We ran HSE06 on Pb6SnO8 (F-43m) and found that its calculated energy gap is 3.20 eV. We ran r2SCANh on Ca7GeTa12O38 (R3) and found that its calculated energy gap is 4.10 eV. When Cs3Te2S (C2/m) is calculated with HSE06, the calculated energy gap is 1.73 eV. When Ba15Ti24SnO64 (Cm) is calculated with r2SCAN, the calculated energy gap is 2.24 eV.